Simulation summary

formula & symmetry & functional & remark & result \\
\hline
trigonal BiSbS₂ & No. 156 & vdW-DF-cx & doubtful: it includes the strain energy of another functional's geometry & formation energy -0.38 eV per atom \\
tetragonal GaScP₂O₈ & No. 81 & r²SCAN & - & volume 17.0 Å³ per atom \\